Calculated properties

alpha-quartz silica [P3_221], gallium substitutional on silicon complexed with a hydrogen interstitial, charge +1, spin 1/2, about C1 symmetry, nucleus: O with 1 Si at 1.70 Å and 1 Ga at 1.91 Å, with the most spin by PBEsol on HSE06 geometries (remark: HSE06, which gave the structure, may spread the hole too far) -> ¹⁷O A_iso -17.4 MHz, ¹⁷O axial hyperfine parameter b with A∥ = a + 2b -68.0 MHz, ¹⁷O nuclear quadrupole coupling e²Qq/h -5.06 MHz, Voronoi spin population of the atom 0.460 electrons